PdTeS (P212121, orthorhombic) / vdW-DF3-opt2 / theoretical VBM–CBM gap 0.00 eV
BaSrCaMgCd2Sb2As2 (Cm, monoclinic), 2 + 2 superlattice / HSE06 / theoretical VBM–CBM gap 0.87 eV
Cu2GeSSe2 (Cmc21, orthorhombic) / rSCAN / theoretical VBM–CBM gap 0.30 eV
Be4IrAl (F-43m) / HSE06 / theoretical VBM–CBM gap 1.20 eV